Computed values

With r2SCAN meta-GGA, we obtain for an O atom (bonded to 2 Ga and 1 Zn; 2.64 Å from the defect) at an O vacancy holding two H (charge +2; as one H on metal and a hydroxyl; the missing O was bonded to 1 In, 1 Ga and 1 Zn; nearest metals Zn at 1.9 Å, In at 2.1 Å, Ga at 2.7 Å, Zn at 3.4 Å and Zn at 3.4 Å) in amorphous InGaZnO4 of low density (5.53 g/cm³) (remark: such values missed their lab check; a learned potential made the glass) a C_Q (e²qQ/h) of ¹⁷O of 5.89 MHz and a quadrupole asymmetry parameter η of 0.26.
Calculations on an O atom (bonded to 2 In, 1 Ga and 1 Zn; 3.45 Å from the defect) at interstitial H (charge -1; as H on metal; nearest metals Zn at 1.6 Å, Zn at 1.7 Å, Ga at 3.1 Å, In at 3.3 Å and In at 3.3 Å) in amorphous multicomponent oxide with In, Ga and Zn cations in a mole ratio of 3:1:2 with r2SCAN meta-GGA (remark: such values missed their lab check; a learned potential made the glass; usually not the lowest form at this charge) yield a C_Q (e²qQ/h) of ¹⁷O of 2.03 MHz and a quadrupole asymmetry parameter η of 0.39.
Calculations on an O atom (bonded to 3 Ga at 1.82 to 1.85 Å) in Ga2O3 (amorphous) (melt-quench model no. 1, without defects) with LAK on r2SCAN geometries (remark: such values missed their lab check; a learned potential made the glass) yield a C_Q (e²qQ/h) of ¹⁷O of 5.70 MHz.
Calculations on an O atom (bonded to 1 In and 3 Ga; to 3 Ga without the defect; 3.69 Å from the defect) at interstitial H (charge -1; as H on metal; nearest metals Ga at 1.6 Å, In at 1.9 Å, Ga at 2.7 Å, Zn at 3.1 Å and Ga at 3.2 Å) in amorphous multicomponent oxide with In, Ga and Zn cations in a mole ratio of 2:2:1 with r2SCAN meta-GGA (remark: such values missed their lab check; a learned potential made the glass; usually not the lowest form at this charge) yield a C_Q (e²qQ/h) of ¹⁷O of 2.17 MHz and a quadrupole asymmetry parameter η of 0.69.
Calculations on an O atom (bonded to 1 In, 1 Ga and 2 Zn at 1.84 to 2.38 Å) (the higher in coupling of 2 such) in amorphous In-Ga-Zn oxide (In:Ga:Zn = 1:1:4) (defect-free, quenched sample 2) with LAK on r2SCAN geometries (remark: such values missed their lab check; a learned potential made the glass) yield a C_Q (e²qQ/h) of ¹⁷O of 3.28 MHz.
With r2SCAN meta-GGA, we obtain for an O atom (bonded to 2 In and 1 Ga; 1.81 Å from the defect) at interstitial H (charge +1; as a hydroxyl; nearest metals Ga at 2.5 Å, In at 2.5 Å, In at 2.5 Å, Zn at 2.7 Å and In at 3.3 Å) in amorphous multicomponent oxide with In, Ga and Zn cations in a mole ratio of 4:1:1 (remark: such values missed their lab check; a learned potential made the glass) a C_Q (e²qQ/h) of ¹⁷O of 2.39 MHz and a quadrupole asymmetry parameter η of 0.81.
With r2SCAN meta-GGA, we obtain for an O atom (bonded to 1 In, 1 Ga and 1 Zn at 1.84 to 2.20 Å) in amorphous In-Ga-Zn oxide (In:Ga:Zn = 4:2:3) (defect-free, quenched sample 1) (remark: such values missed their lab check; a learned potential made the glass) a C_Q (e²qQ/h) of ¹⁷O of 4.92 MHz and a quadrupole asymmetry parameter η of 0.28.
Calculations on an O atom (bonded to 1 In and 3 Zn at 1.99 to 2.19 Å) in amorphous oxide of In and Zn in the atomic ratio 1:3 (melt-quench model no. 4, without defects) with HSE06 on r2SCAN geometries (remark: such values missed their lab check; a learned potential made the glass) yield a C_Q (e²qQ/h) of ¹⁷O of 4.42 MHz.
With HSE06 on r2SCAN geometries, we obtain for an O atom (bonded to 2 In and 1 Ga; 3.60 Å from the defect) at an O vacancy holding one H (charge +1; as H on metal; the missing O was bonded to 3 In; nearest metals In at 2.1 Å, In at 2.2 Å, In at 2.3 Å, In at 3.5 Å and In at 3.8 Å) in amorphous In-Ga-Zn oxide (In:Ga:Zn = 10:1:1) (remark: such values missed their lab check; a learned potential made the glass) a C_Q (e²qQ/h) of ¹⁷O of 5.76 MHz.
With LAK on r2SCAN geometries, we obtain for an O atom (bonded to 1 In and 2 Ga; 3.19 Å from the defect) at an O vacancy holding one H (charge +1; as H on metal; the missing O was bonded to 2 In and 1 Ga; nearest metals In at 1.8 Å, In at 2.0 Å, Ga at 2.8 Å, In at 3.6 Å and Ga at 3.7 Å) in amorphous oxide of In and Ga in the atomic ratio 1:1 (remark: such values missed their lab check; a learned potential made the glass; includes a lasting rearrangement of the glass) a C_Q (e²qQ/h) of ¹⁷O of 5.01 MHz.
With LAK on r2SCAN geometries, we obtain for an O atom (bonded to 2 In and 2 Zn at 2.07 to 2.18 Å) in amorphous In-Ga-Zn oxide (In:Ga:Zn = 2:1:1) (defect-free, quenched sample 5) (remark: such values missed their lab check; a learned potential made the glass) a C_Q (e²qQ/h) of ¹⁷O of -3.20 MHz.
With LAK on r2SCAN geometries, we obtain for an O atom (bonded to 1 In, 2 Ga and 1 Zn; 3.57 Å from the defect) at an O vacancy (charge +2; the missing O was bonded to 3 Ga; nearest metals Ga at 2.0 Å, Ga at 2.1 Å, Ga at 2.2 Å, Zn at 2.7 Å and Zn at 3.1 Å) in amorphous multicomponent oxide with In, Ga and Zn cations in a mole ratio of 1:2:1 (remark: such values missed their lab check; a learned potential made the glass; the sign means little, as η is near 1) a C_Q (e²qQ/h) of ¹⁷O of -1.64 MHz.